Calculated properties

r2SCAN+rVV10 run on ScSi(111) on top of CdCN2(01-12) (remark: this method failed a lab check: work of separation) finished: work of separation = 1.18 J/m²
r2SCAN+rVV10 run on NiGe(101) on top of InSe(0001) [P-6m2] finished: shortest distance across = 2.38 Å, interface dipole = 0.179 eV
r2SCAN+rVV10 with HSE06 band edges run on P63/mmc InSe(0001) on Fm-3m Tl2PtCl6(111) finished: valence offset (film less substrate) = 1.65 eV, conduction offset (film less substrate) = 0.213 eV
r2SCAN+rVV10 run on F-43m AlAs(110) on Fd-3m Si(110) finished: work of separation = 2.56 J/m², shortest distance across = 2.37 Å, interface dipole = -0.519 eV
HSE06 with r2SCAN's spin-orbit shift run on bilayer with WSSe on top of MoTeS finished: computed lower sheet's gap = 1.49 eV, computed upper sheet's gap = 1.90 eV
r2SCAN+rVV10 run on NdZn(110) on top of Ru(10-10), lattice match 4 finished: work of separation = 3.84 J/m², shortest distance across = 2.45 Å, contact potential = -1.44 eV
r2SCAN+rVV10 run on NbPd3(112) on top of trigonal SiO2(10-10) finished: shortest distance across = 1.87 Å
r2SCAN run on Cd on Si(111) finished: interface energy = 0.781 J/m²